First-principles data

[HSE] O8 Si1 Sn3 (space group P3, #143): computed energy gap = 4.2 eV
[PET-OMat-S+D3(BJ) (machine-learned potential)] As2 B1 Ga1 (space group P3m1, #156), (11-20) facet, 3.7 Å thick film: γ_surf = 0.6 J m⁻²
[GGA-PBEsol] Cu3Au-type MnPt3, Mn-site Nb (NbMn), substitution level 1/8 (remark: doubtful): energy of substitution = -1.8 eV
[GGA-PBEsol] Fe5 Pt1 (space group R-3m, #166), (11-20) facet, 5.8 Å thick film (remark: not the ground state): γ_surf = 1.6 J m⁻²
[r²SCAN] Cu3 Nb2 O8 (space group P-1, #2), (001) facet, 17.3 Å thick film (remark: not the ground state): ionization energy = 7.5 eV
[DD-RSH-CAM] Ba2TiO4 (space group P21/c), Sr substituting for Ba (6-fold site), 1 in 8: computed largest eigenvalue gap in the neighborhood of the Fermi level = 7.289 eV, computed gap between the highest occupied and lowest unoccupied levels = 7.289 eV
[HSE] Mg1 Se4 Zn3 (space group I-42m, #121), Zn-site Ag (AgZn) (site 1 of 2), substitution level 1/12 (remark: doubtful: the k-mesh, or the interpolation on it, may be too coarse): net μ_spin per cell = 1 Bohr magnetons, highest spin moment of any atom = 0.133 Bohr magnetons
[optB88-vdW] La3PtCu (space group C2/m), (010) surface, 8.1 Å film: DOS near E_F (about ±0.2 eV) = 1.022 states/eV per atom